First-principles data

Calculations on aniline adsorbed on fluorinated bixbyite Y2O3(111), with 9.3 F per nm² (coverage 0.52 per nm², intact) with HSE06-D3//r²SCAN+rVV10 (remark: not checked against measurements; one of several forms of this termination) yield an adsorption energy, negative when adsorption is favourable of -1.23 eV.
Calculations on SiH2Cl2 adsorbed on Si-terminated NbSi2(10-12) precovered with 6.5 Br per nm² (1.53 nm² cell) with optB88-vdW//rev-vdW-DF2 (remark: the same calculation in rev-vdW-DF2 missed its lab check on clean surfaces; the surface itself rearranges; an adsorbed state may be short-lived) yield a surface binding energy of the adsorbate, E$_b$ (negative if bound) of -0.46 eV.
Calculations on N$_2$ on θ-TaN(0001) capped by one full layer of NH standing in for the next N layer (coverage 1.12 per nm², intact) with vdW-DF2 (remark: not checked against measurements; an idealized termination) yield an adsorption energy, negative when adsorption is favourable of -0.13 eV.
With r²SCAN+rVV10, we obtain for Ta(NtBu)(NEt2)3 adsorbed on hydroxylated rutile SnO2(110), with 4.7 terminal OH and 4.7 bridging OH per nm² (coverage 0.58 per nm², intact) (remark: not checked against measurements; the gap nearly closes, so it's sensitive to the cell and method; depends on the slab's thickness; at best metastable, as a reacted form is lower in r2SCAN+rVV10) an adsorption energy, negative when adsorption is favourable of -1.17 eV.